{"formula": "Ru(cyclo[CCHCHCHCH]) adsorbed on Ru/Si-terminated CsCl-type RuSi(110)", "xc": "rev-vdW-DF2", "adsorbate net charge from Bader charge analysis [e]": -0.27, "ΔWF on adsorption, 0.97 nm² per adsorbate [eV]": -1.03, "highest harmonic vibrational frequency of the adsorbate [cm-1]": 3146}
{"formula": "an isolated pair of neutral Mn and I atoms", "case": "lowest electronic state found, spin-unrestricted", "xc": "scalar-relativistic MP2", "remark": "unlike r2SCAN's", "net number of unpaired spins at a separation of 1 Å": 0.00, "net number of unpaired spins at a separation of 1.2 Å": 2}
{"formula": "CHCHCCH* fragmentation step giving CHCHC* + CH* on an Rh(111) slab", "xc": "rev-vdW-DF2", "stretched C–C distance of the dissociating bond in the transition state [Å]": 1.87, "ν_imag of the transition state (magnitude, slab frozen) [cm-1]": 602, "Q_ads^TS (Bader, net) [e]": -0.64, "ZPE difference between transition state and initial state [eV]": -0.07}
{"formula": "CF3 adsorbed on Cl-terminated Si(100)-(2×1) with one Cl per dimer atom", "case": "coverage 0.85 per nm², intact", "xc": "r2SCAN+rVV10", "remark": "not checked against measurements; a bond of the surface opens", "adsorbate binding energy Eb (more negative = stronger binding) [eV]": -0.37}